Computed values

When the band of the Ru-O stretch of OH bonded to Ru (one mode per cell) at the reacting site after the step O-Ru(C5H5)* + H2O → O-Ru(OH)* + CpH (earlier: RuCp2 binds at O-H and loses Cp as CpH) on α-cristobalite SiO2(101) with 4.9 single silanols per nm² (1.6 nm² cell) is calculated with r2SCAN+rVV10 (remark: such values missed their lab check in r2SCAN+rVV10; the product may have lower forms; less sure, as it couples to atoms that were held), the harmonic frequency is 606 cm⁻¹ and the harmonic frequency with H replaced by D is 583 cm⁻¹.
We ran DD-PBE0 on HSE06 geometries on a defect pair of phosphorus-site oxygen and a vacant gallium site in GaP (defect charge -1, electron spin 1/2, point symmetry ~C1) and found that its sum of Ga atomic spin populations is 0.12 electrons, its sum of O atomic spin populations is 0.00 electrons and its sum of P atomic spin populations is 0.88 electrons.
We ran r2SCAN+rVV10 on tetragonal (P42/nmc) HfO<sub>2</sub> with S on 6.25% of the anion sites (Hf<sub>32</sub>O<sub>60</sub>S<sub>4</sub> cell at its equilibrium lattice parameters) (remark: the tetragonal cell is distorted, and is tetragonal only on average) and found that its ⟨Z*⟩ of Hf is 5.21 e, its ⟨Z*⟩ of O is -2.65 e and its ⟨Z*⟩ of S is -1.91 e.
When a single Sn adatom on Si(111), with one Cl on each top Si atom is calculated with HSE06+D3(BJ)//r2SCAN+rVV10 (remark: the same calculation in r2SCAN+rVV10 missed its lab check on metal adatoms; the adatom is metastable, as it's lower once it enters or rearranges the surface; D3's coefficients switch near this geometry), the ΔE<sub>ads</sub> from the free atom (negative = exothermic) is -1.046 eV.
When a defect pair of zinc-site indium and a vacant oxygen site in ZnO (spin magnetic moments of 0 and 1 μB in charge states +3 and +2, respectively, metastable in charge state +3) is calculated with DD-r2SCAN (remark: one charge is never the lowest (negative U); the pair isn't bound at some charges; one vibration describes it poorly; such values missed their lab check), the dimensionless Huang–Rhys coupling constant S for the defect relaxing in charge state +3 from its charge +2 geometry is 91, the effective phonon energy at charge +3, +3/+2 configuration coordinate is 10 meV, the dimensionless Huang–Rhys coupling constant S for the defect relaxing in charge state +2 from its charge +3 geometry is 84, the effective phonon energy at charge +2, +3/+2 configuration coordinate is 16 meV and the PL band width W(0 K) for electron capture by the +3 state is 0.36 eV.
When the vapor-phase ligand metathesis of Pt(CH<sub>2</sub>CHCH<sub>2</sub>)<sub>2</sub> with BH<sub>3</sub> giving PtH(CH<sub>2</sub>CHCH<sub>2</sub>) and BH<sub>2</sub>CH<sub>2</sub>CHCH<sub>2</sub> is calculated with PBE0-D3(BJ)//ωB97X-D3(BJ) (remark: not checked against measurements), the enthalpy of the singlet transition state for step 1 of 2 relative to the separated reactants at 298 K is -5.4 kJ/mol.
When MoCl<sub>5</sub>(a) → MoCl<sub>4</sub>(a) + Cl(a) on the Mo(321) surface with a preadsorbed silicon density of 5.4 atoms/nm² (A = 1.11 nm²) is calculated with rev-vdW-DF2 (remark: this method missed its lab check on clean surfaces' barriers), the saddle-point energy with respect to the gaseous reactant is -4.19 eV.
When Al on B's site next to B on N's site in h-BN in P63/mmc (at the measured lattice, charge +3, spin 1/2, about Cs symmetry, nucleus: N with 4 B at 1.54 to 1.57 Å, 1.57 Å from the atom with the most spin) is calculated with DD-PBE0 on HSE06 geometries, the isotropic ¹⁴N hfcc is 4.57 MHz, the axial part b of the ¹⁴N hyperfine interaction (A∥ = a<sub>iso</sub> + 2b) is 1.68 MHz, the C<sub>Q</sub>(¹⁴N) is 1.07 MHz and the ∫(ρ↑ − ρ↓) dV over the atom's Voronoi cell is 0.023 electrons.
When the reaction Si-O + HBr → Si-Br + H-O of one molecule with one Si-O bond in F-doped silicon oxide (SiOF) with 7 at.% F (amorphous Si<sub>36</sub>F<sub>8</sub>O<sub>68</sub> model) (one reaction site chosen for its low-lying saddle point, scissile bond 1.62 Å, target Si with a first shell of 1 F and 3 O, leaving O shared by 2 Si at an angle of 122°) is calculated with r2SCAN on r2SCAN+rVV10 geometries (remark: not checked against measurements; the glass is a bond-switching model), the energy of the pre-reaction complex relative to the gas-phase molecule and the bare glass is 0.35 eV.
When arsenic-site fluorine in GaAs (total spin moment of 0 μB in the +2 charge state and 1 μB in the +1 charge state) is calculated with r2SCAN (remark: one charge is never the lowest (negative U); such values missed their lab check), the PL band width W(0 K) for electron capture by the +2 state is 0.10 eV.
We ran DD-PBE0 on HSE06 geometries on Be on Al's site next to S on N's site in wurtzite AlN in P63mc (charge +1, spin 1/2, about Cs symmetry, nucleus: Al with 4 N at 1.89 to 1.90 Å, 1.9 Å from the atom with the most spin) (remark: the isotropic part lacks core polarization) and found that its ²⁷Al isotropic hyperfine coupling constant is -26.8 MHz and its axial part b of the aluminum-27 hyperfine interaction (A∥ = A<sub>iso</sub> + 2b) is 0.83 MHz.
When CH<sub>3</sub>CH(CH<sub>3</sub>)OH* → CH<sub>3</sub>C(CH<sub>3</sub>)OH* + H* on Ru(0001) precovered with 5.9 CH<sub>3</sub>/nm² (A = 1.02 nm²) is calculated with harmonic transition-state theory on rev-vdW-DF2 (remark: this method missed its lab check on clean surfaces' barriers; may be too fast, as any rise to the separated fragments isn't counted), the log10 of the rate constant of the forward reaction in s⁻¹ at 200 °C is -0.1, the log10 of the rate constant of the forward reaction in s⁻¹ at 300 °C is 1.9, the log10 of the rate constant of the forward reaction in s⁻¹ at 400 °C is 3.4 and the log10 of the probability of reaction per impinging gas molecule at 300 °C, provided the layer does not block it is -10.0.
When a vacancy of Cd next to interstitial H in zinc-blende CdTe in F-43m (charge +1, Cs symmetry, atom: the defect's H, with 1 Te as neighbours) is calculated with r2SCAN, the on-site IFC along the stiffest principal axis (rest of the lattice fixed) is 15.9 eV/Å², the on-site force constant along the intermediate principal axis (all other atoms fixed) is 0.53 eV/Å², the smallest eigenvalue of the on-site force-constant matrix with all other atoms held fixed is 0.52 eV/Å² and the ΔZPE (H − D, harmonic approximation) is 51 meV.
We ran LAK on r2SCAN geometries on an O atom (bonded to 1 In and 3 Zn at 1.96 to 2.18 Å) in non-crystalline In-Zn oxide of metal composition In:Zn = 1:2 (melt-quench model no. 4, without defects) (remark: such values missed their lab check; a learned potential made the glass) and found that its ¹⁷O C_Q is -2.01 MHz.
When the vapor-phase ligand metathesis of Sn(CH<sub>3</sub>)<sub>4</sub> with SiH<sub>2</sub>Cl<sub>2</sub> giving Sn(CH<sub>3</sub>)<sub>3</sub>Cl and SiH<sub>2</sub>ClCH<sub>3</sub> is calculated with CCSD(T)//ωB97X-D3(BJ) (remark: not checked against measurements), the ΔH of reaction at 298 K is -38.2 kJ/mol.
When Si–C bond cleavage by aqueous HF<sub>2</sub>⁻ in the low-k organosilicate cluster model Si(OH)<sub>3</sub>-CH<sub>3</sub> (extra explicit waters: 4, etchant: 1 M, mechanism: associative) is calculated with ωB97M-V/SMD//B3LYP-D4 (remark: this method missed its lab check), the G<sub>rel</sub> of the reactant complex (RC) at 25 °C, with the infinitely separated reactants set to zero is 10.5 kJ/mol, the Gibbs free energy change at 25 °C from the separated reactants to transition state 1 (Si-F bond-forming step) is 65.1 kJ/mol, the relative Gibbs energy of the intermediate adduct (25 °C, separated reactants taken as zero) is 46.7 kJ/mol, the ΔG(isolated reactants → transition state 2) for Si–C cleavage accompanied by H transfer at 25 °C is 153.1 kJ/mol and the Gibbs energy ΔG of the post-reactive complex relative to the reactants at infinite separation (25 °C) is -93.7 kJ/mol.